1. GaAl3P4 (space group P-43m), Ru(Al) center, alloy with an ordered atomic arrangement: r²SCAN Q_Bader(Ru), q = +1 0.24 e, Q_Bader(Ru), q = 0 0.22 e, Q_Bader(Ru), q = -2 0.11 e